Crystal  Case  Theory  Remark  Width (standard deviation) of the distribution of initial-state 1s shifts over oxygen atoms [eV]  Most negative O 1s core-level binding-energy shift from the average (initial-state approximation) [eV]  Highest initial-state O 1s binding energy minus the mean for the same atoms [eV]
amorphous In-Ga-O with In:Ga = 3:1  108 O atoms, defect-free, melt-quenched sample 5  DFT-r2SCAN  not checked against measurements; a learned potential made the glass  0.36  -0.96  0.95